Calculated properties

vdW-DF3-opt2 gives the neutral point defect v(Mo) in Ba2TiMoO6 (space group Fm-3m, no. 225) (40-atom cell, chemical potentials of the pure elements) (remark: doubtful) a formation energy of 3.64 eV.
optB88-vdW predicts that the neutral point defect P(In) (next to 4 Sb) in In2Ga2PSb3 (space group P3m1, no. 156) (32-atom cell, chemical potentials of the pure elements) (remark: doubtful: it includes the strain energy of another functional's geometry) has a formation energy of 1.15 eV.
DFT (PBEsol) predicts that the neutral point defect v(Zr) (14-fold site) in Zr3PtN (space group Cmcm, no. 63) (30-atom cell, chemical potentials of the pure elements) has a formation energy of 4.10 eV.
hybrid DFT (HSE06) predicts that a neutral Nb vacancy in HfNbMo2N4 (space group P3m1) (32-atom cell, from the pure elements) (remark: doubtful: it includes the strain energy of another functional's geometry) has a formation energy of 1.87 eV.
DFT (LDA) gives the neutral point defect Sb(In) in InAl3As2Sb2 (space group R3m, no. 160) (32-atom cell, chemical potentials of the pure elements) (remark: doubtful: it includes the strain energy of another functional's geometry) a formation energy of 1.71 eV.
hybrid DFT (HSE06) gives the neutral point defect v(O) in SnZrO3 (space group R-3, no. 148) (40-atom cell, chemical potentials of the pure elements) (remark: doubtful: it includes the strain energy of another functional's geometry) a formation energy of 5.57 eV.
PET-OMAD-S (machine-learned potential) gives the neutral point defect Sb(Ti) (site 1 of 2) in Ti4SiC2Sb (space group P-6m2, no. 187) (32-atom cell, chemical potentials of the pure elements) a formation energy of 5.16 eV.
rev-vdW-DF2 gives the neutral point defect Zn(i) in La2PtZn3Ga4 (space group P-4m2, no. 115) (30-atom cell, chemical potentials of the pure elements) (remark: doubtful: it includes the strain energy of another functional's geometry) a formation energy of 1.85 eV.
DFT (PBEsol) predicts that the neutral point defect v(Ca) in Ca2Pd3AgSb4 (space group P-4m2, no. 115) (30-atom cell, chemical potentials of the pure elements) has a formation energy of 3.29 eV.
SevenNet-l3i5 (machine-learned potential) gives a neutral Ga-on-Rh antisite (14-fold site) in Sc2Rh5GaB2 (space group P4/mbm) (40-atom cell, from the pure elements) a formation energy of 1.31 eV.
mBEEF predicts that the neutral point defect Sn(i) in Sn12GeSiO16 (space group P3m1, no. 156) (30-atom cell, chemical potentials of the pure elements) (remark: doubtful: it includes the strain energy of another functional's geometry) has a formation energy of 2.60 eV.
DFT (PBEsol) predicts that the neutral point defect Va(C) (site 4 of 6) in VSiC2 (space group P3m1, no. 156) (48-atom cell, chemical potentials of the pure elements) has a formation energy of 2.10 eV.
hybrid DFT (HSE06) gives a neutral O vacancy (site 1 of 3) in WTi3O8 (space group Immm) (36-atom cell, from the pure elements) (remark: doubtful: it includes the strain energy of another functional's geometry) a formation energy of 5.28 eV.
DFT (r2SCAN) predicts that the neutral point defect v(Y) in Y3ZnGa3Ge2 (space group P31m, no. 157) (27-atom cell, chemical potentials of the pure elements) has a formation energy of 2.41 eV.
hybrid DFT (HSE06) gives the neutral point defect v(Rh) in MgMoRh2 (space group P4/mmm, no. 123) (32-atom cell, chemical potentials of the pure elements) (remark: doubtful: it includes the strain energy of another functional's geometry) a formation energy of 2.84 eV.
PET-OMat-S (machine-learned potential) gives the neutral point defect Ca(i) in Ca2HfPt7P3 (space group I-4m2, no. 119) (26-atom cell, chemical potentials of the pure elements) a formation energy of 0.81 eV.